Simulation summary

Q: What does r2SCAN give for an O vacancy with added 2 H near the interface of orthorhombic HfO2(100) on amorphous SiO2 (0.7 Å into the orthorhombic HfO2 from interface 1) (remark: one site in one model; the same calculation in HSE06 missed its lab check)?
A: The transition level above valence band of orthorhombic HfO2 (+2/0) is 3.51 eV.

Q: What does r²SCAN+rVV10 give for the band of the bend of CH bonded to two C (mixed with the C-C stretch of CH bonded to two C; the 3rd highest in wavenumber of 7 such; 2 modes per cell) at the reacting site after the step Si-H* + CoCp2 → Si-C5H5* + CoH(C5H5) on Si(100)-(2×1) with the dangling bond of each dimer atom saturated by H (lateral cell size 1.2 nm²) (remark: the product may have lower forms)?
A: The harmonic wavenumber of the band's lowest mode is 1101 cm-1 and the harmonic wavenumber of the band's highest mode is 1130 cm-1.

Q: What does HSE06-D3(BJ)//r²SCAN+rVV10 give for the reaction GaH* + 2 F* → Ga vacancy + GaHF2(g) at a top Ga atom (originally bonded to 5 F) on (01-12) GaF3 at the fivefold site (lateral cell area of 2.01 nm²) (remark: not checked against measurements; a state may be metastable)?
A: The desorption energy of the etch product is 3.30 eV.

Q: What does TASK give for an O vacancy with added 2 H near the interface of amorphous La2O3 on amorphous SiO2 (0.5 Å into the amorphous La2O3 from interface 1) (remark: one site in one model; a metastable level in HSE06; the passivant doesn't stay bonded at the defect; includes a wider rearrangement of the stack; an unsure charge correction; the same calculation in HSE06 missed its lab check)?
A: The transition level above valence band of amorphous La2O3 (+4/+3) is 4.46 eV.

Q: What does rev-vdW-DF2 give for the band of the C-C stretch of CH3 bonded to C (mixed with the skeletal bend at C bonded to three C and Pt; skeletal bend at Pt bonded to seven C and two Ru; one mode per cell) at the reacting site after the step Pt(MeCp)Me3 → Pt(MeCp)Me2* + Me* on Ru(0001), with a quarter layer of O in hcp hollows (2×2) (1.0 nm² cell) (remark: not checked against measurements; the product may have lower forms)?
A: The infrared intensity (per cell, field normal to the surface) is 0.2 km/mol.

Q: What does PBEsol ΔSCF on HSE06 geometries give for an N atom (bonded to 1 H at 1.03 Å and 3 Si at 1.84 to 1.90 Å; bonded to the added H; 0.8 Å into the 4H-SiC from the interface) at interstitial H (charge +1; 0.1 Å into the amorphous SiO2 from the interface) in a stack of model of the nitrided SiO2–4H-SiC(11-20) interface (remark: atoms' shifts narrowly missed their lab check; one small model of the interface)?
A: The core-level N 1s binding-energy shift (relative to the same atom without the defect) is 2.64 eV, the initial-state part of the N 1s shift (relative to the same atom without the defect) is 2.45 eV and the final-state (screening) part of the N 1s shift (relative to the same atom without the defect) is 0.19 eV.

Task: estimate the r²SCAN+rVV10 on rev-vdW-DF2 geometries result for an ordered monolayer of the sulfonic acid C18H38O3S (R-SO3H → RSO3* + ½ H2, R = octadecyl) on adsorbate-free Au(111) surface (packing density 4.58 molecules/nm², 1 per supercell) (remark: not checked against measurements; without the herringbone reconstruction).
Answer: reaction energy per molecule (from the uncoated surface and the gas, negative if favourable) -1.81 eV and work function of the uncoated surface 5.25 eV

Q: What does HSE06 on r²SCAN geometries give for an O atom (bonded to 2 Ga and 1 Zn; 3.27 Å from the defect) at an O vacancy holding one H (charge -1; as H on metal; the missing O was bonded to 2 Ga and 1 Zn; nearest metals Zn at 1.8 Å, Ga at 1.8 Å, Ga at 2.4 Å, Ga at 3.0 Å and Ga at 3.2 Å) in gallium zinc oxide (amorphous, 2 Ga per 1 Zn) (remark: such values missed their lab check; a learned potential made the glass; it may ionize in a larger cell; metals trap two of the electrons)?
A: The quadrupole coupling C_Q of ¹⁷O is 4.32 MHz.

Task: estimate the optB88-vdW//rev-vdW-DF2 result for the reaction MoCp2Cl2* → MoCpCl2* + (Cp)* on Mo(110) precovered with 11.4 H per nm² (simulation cell of 1.75 nm² in the surface plane) (remark: the same calculation in rev-vdW-DF2 missed its lab check on clean surfaces' barriers; the clean surface's value is doubtful; the clean surface was searched harder than the layer; DFT didn't follow the whole path; it binds differently on the clean surface).
Answer: energy of the transition state less that on the clean surface, both relative to the gas 1.95 eV

Q: What does r²SCAN ΔSCF on HSE06 geometries give for an O atom (bonded to 4 Ga at 1.97 to 2.19 Å; 0.2 Å from the defect's centre; 1.4 Å into the GaN from the interface at the Ga face (0001) of GaN) at an N vacancy (charge 0; spin moment 1 μB; 1.3 Å into the GaN from the interface at the Ga face (0001) of GaN) in a stack of SiO2/GaN structure with polar interfaces (remark: atoms' shifts narrowly missed their lab check; one small model of the interface; the mean of any spin-split line; atoms move off their sites)?
A: The core-level O 1s binding-energy shift (relative to the same atom without the defect) is 1.26 eV.

Q: What does r2SCAN give for Cu substituting for W at the coincidence interface of tetragonal WSi2(110) with N-terminated TiN(111) (1 solute per 0.71 nm², 4:9 surface unit cell match, twist angle 0.2°, TiN strain 1.2% and 0.4%) (remark: this method missed its lab check; an idealized interface, with no sites tried inside the TiN; the fracture surfaces are metastable)?
A: The Rice-Wang change in the work of separation per solute atom (negative if embrittling) (solute on the WSi2 fracture surface) is -1.45 eV and the change in the work of separation per area (solute on the WSi2 fracture surface) is -0.33 J/m².

Task: estimate the PBEsol on HSE06 geometries result for a pair made of a S-on-O substitution and a Ta-on-Hf substitution (SO–TaHf) in monoclinic HfO2 in P21/c, No. 14 (charge 0, spin 1/2, on the O site with 3 Hf at a mean 2.08 Å, about C1 symmetry, nucleus: Hf with 7 O at 2.04 to 2.24 Å, 3.35 Å from the atom with the most spin) (remark: hardly checked against measurements for such a metal; the isotropic part lacks core polarization).
Answer: isotropic ¹⁷⁷Hf hyperfine coupling a 20.6 MHz and axial ¹⁷⁷Hf hyperfine coupling b (A∥ = a + 2b) -0.40 MHz

Task: estimate the HSE06 result for Os on Mg's site in MgO in Fm-3m (charge +3, spin 3/2, about Oh symmetry, nucleus: O with 6 Mg at 2.08 to 2.14 Å, 3.6 Å from the atom with the most spin, mean of 8 alike).
Answer: isotropic ¹⁷O hyperfine coupling a -0.40 MHz, axial ¹⁷O hyperfine coupling b (A∥ = a + 2b) -0.24 MHz, quadrupole coupling eQVzz/h of ¹⁷O -0.07 MHz, net spin on the atom (in its Voronoi cell) 0.003 electrons and net p spin on the atom (in its PAW sphere) 0.003 electrons

Task: estimate the PBE0-D3(BJ)//ωB97X-D3(BJ) result for the gas-phase ligand exchange PtH(MeCp)(CH3)2 + AlH3 → PtH2(MeCp)(CH3) + AlH2(CH3) (remark: not checked against measurements).
Answer: reaction enthalpy at 298 K -66.4 kJ/mol

Task: estimate the TASK on r²SCAN geometries result for Ge-doped InAlP2 (P-4m2, 3.12% of Al sites substituted, 3.4×10²⁰ cm⁻³) (ordered alloy, periodically repeated neutral dopants, lattice constants fixed at the undoped r2SCAN values, no SOC) (remark: not checked against measurements).
Answer: band velocity relative to the undoped band's (corrected for the array's band folding, conduction band, at the level that one electron per dopant would reach) 1.04, spectral weight kept by the unfolded band (conduction band, at the level that one electron per dopant would reach) 99 %, share of the band on Ge (conduction band, at the level that one electron per dopant would reach) 2.7 % and share of the band on the replaced atom before doping (conduction band, at the level that one electron per dopant would reach) 0.5 %

Q: What does LAK on r²SCAN geometries give for an In atom (bonded to 6 O; to 5 O without the defect; 3.55 Å from the defect) at an O vacancy with one H 2.8 Å away (charge -1; as H on metal; the missing O was bonded to 3 In; the metals nearest to the vacant site are In at 1.4 Å, Zn at 2.0 Å, Zn at 2.4 Å, In at 2.5 Å and Zn at 3.2 Å) in indium zinc oxide (amorphous, 2 In per 1 Zn) (remark: such values missed their lab check, which had only other elements; a learned potential made the glass; the structure isn't a minimum in HSE06; it may ionize in a larger cell; metals trap two of the electrons, and in HSE06 such forms are almost never as stable as charge +1)?
A: The quadrupole coupling C_Q of ¹¹⁵In is -106 MHz.

Q: What does RPBE give for diffusion of the pair of substitutional Cl and a vacancy on Si sites in bulk tetragonal MoSi2 (remark: the same calculation in r2SCAN missed its lab check)?
A: The migration barrier is 1.37 eV.

Task: estimate the HSE06-D3(BJ)//r²SCAN+rVV10 result for the reaction O-H* + InMe2Cl → O-InMeCl* + CH4 (first ligand exchange) on hydroxylated bixbyite In2O3(111), with 3.4 bridging OH per nm² (1.78 nm² cell) (remark: not checked against measurements).
Answer: adsorption energy before reaction (negative if bound) -2.25 eV, reaction energy (from the separated reactants to the separated products) -2.25 eV, reaction energy (from the separated reactants to the adsorbed products, before desorption) -2.37 eV and desorption energy of the gaseous product 0.12 eV

Q: What does HSE06 give for a Mn-on-B substitution (MnB) in cubic BAs in F-43m, No. 216 (charge-state-specific ground-state geometry) (remark: not checked against measurements)?
A: The relaxation volume (charge -1, Fermi level at the valence band top) is 18.0 Å³, the relaxation volume (charge -1, Fermi level at the conduction band bottom) is 19.1 Å³, the slope of the formation energy with tensile biaxial strain in the (001) plane (charge -1, Fermi level at the valence band top) is -249 meV/% and the slope of the formation energy with tensile strain under uniaxial stress along [110] (charge -1, Fermi level at the valence band top) is -122 meV/%.

Q: What does r2SCAN give for Mg on B's site next to interstitial H in BN in F-43m (in its lowest form at each charge) (remark: not checked against measurements)?
A: The transition level above valence band (0/-2) is 4.10 eV, the pressure coefficient of the transition level's height above the valence band (0/-2) is 8 meV/GPa and the pressure coefficient of the transition level's depth below the conduction band (0/-2) is -5 meV/GPa.

Task: estimate the PW6B95-D3(BJ)//ωB97X-D3(BJ) result for the reaction of RhH(CO)4 with CH3CH2OH to form Rh(CH3CH2O)(CO)4 and H2 in the gas phase (remark: the same calculation in ωB97M-V missed its lab check on transition metals' reaction enthalpies).
Answer: reaction enthalpy at 298 K 95.8 kJ/mol

Q: What does DD-PBE0 on HSE06 geometries give for Au on Si's site in 4H-SiC in P63mc (4H polytype, charge 0, spin 3/2, on the hexagonal site of Si, about C3v symmetry, nucleus: C with 4 Si at 1.88 to 1.89 Å, 4.77 Å from the atom with the most spin, mean of 3 alike)?
A: The isotropic ¹³C hyperfine coupling a is 4.85 MHz, the axial ¹³C hyperfine coupling b (A∥ = a + 2b) is 1.27 MHz and the net spin on the atom (in its Voronoi cell) is 0.034 electrons.

Task: estimate the r²SCAN+rVV10 result for SiH3(NiPr2) on clean hexagonal La2O3(0001) (non-dissociative adsorption, θ = 0.83 nm⁻²) (remark: not checked against measurements).
Answer: adsorption energy (negative if bound) -1.16 eV

Task: estimate the DD-RSH-CAM result for Mn on Al's site in luzonite Ga3AlAs4 in P-43m (an ordered alloy) (remark: this method missed its lab check).
Answer: highest stable charge 0.00 e and lowest stable charge -1 e

Task: estimate the rev-vdW-DF2 result for the reaction AlCl3* → AlCl2* + Cl* on Al-terminated γ-TiAl(110) precovered with 4.4 N(CH3)2 per nm² (1.37 nm² cell) (remark: this method missed its lab check on clean surfaces' barriers; the saddle has no imaginary mode on a rigid slab; the layer rearranges into a higher form than its reference, and a lower one may exist; it binds differently on the clean surface).
Answer: energy of the transition state less that on the clean surface, both relative to the gas 1.15 eV

Task: estimate the ωB97M-V/C-PCM//B3LYP-D4 with no outer waters result for the formation of [In(C2H4NO2)3] and 2 H2O from [In(C2H4NO2)2(H2O)2]⁺ and C2H4NO2⁻ in aqueous solution (ligand, in any protonation state: glycinate) (remark: the same calculation in ωB97M-V/SMD missed its lab check).
Answer: log10 of the binding constant at 25 °C 20.5

Q: What does optB86b-vdW on r²SCAN geometries give for interstitial Ir (Ir_i) in cubic ZrC in Fm-3m, No. 225 (remark: not checked against measurements; it pushes an atom of C off its site)?
A: The solution energy (against bulk Ir) is 7.05 eV.

Task: estimate the r²SCAN with HSE06 band edges result for a S-on-O substitution (SO) in zircon-type ZrSiO4 (remark: an unsure finite-size correction; the host's gap may be too narrow).
Answer: transition level above valence band (+4/+2) 1.35 eV and transition level below conduction band (+4/+2) 5.09 eV

Task: estimate the r²SCAN+rVV10 result for the reaction Hf(C2H5)3* + F* → Hf vacancy + HfF(C2H5)3(g) at a top Hf atom (originally bonded to 6 F) on glassy HfOF2 (lateral cell area of 1.39 nm²) (remark: not checked against measurements; one site of one small amorphous model).
Answer: desorption energy of the etch product 2.90 eV

Task: estimate the r²SCAN+rVV10 result for initially clean rutile TiO2(110) with 5.2 adsorbed HBr molecules per nm² (lateral cell area of 1.15 nm²) (remark: a rebuilt layer, which a real surface needn't reach; from a provisional projection; sensitive to the slab's thickness).
Answer: mean Br-Ti ICOHP (added Br bonded to 1 Ti) -2.91 eV and mean Br-Ti bond order ICOBI (added Br bonded to 1 Ti) 0.64

Q: What does rev-vdW-DF2 give for the band of the wag of NH2 bonded to Hf and Si (the higher in wavenumber of 2 such; one mode per cell) at the reacting site after the step N-H* + N-Hf(NH2)3* → (N)2Hf(NH2)2* + NH3 (earlier: HfCl4 binds at N-H and loses Cl as HCl, then NH3 replaces the grafted group's Cl with NH2, releasing HCl (three times)) on (0001)-oriented β-Si3N4 with 6.0 NH2 and 6.0 NH surface species per nm² (lateral cell size 1.5 nm²) (remark: such values missed their lab check in r2SCAN+rVV10; the product may have lower forms)?
A: The harmonic wavenumber is 848 cm-1.

Task: estimate the PBEsol on r²SCAN geometries result for Nb on Si's site in Ni2Si in Pnma (rich limits set by the pure elements or spontaneous vacancies, ignoring other compounds) (remark: not checked against measurements).
Answer: solution energy (Ni-rich, Nb from bulk Nb) 0.14 eV and solution energy (Si-rich, Nb from bulk Nb) 2.01 eV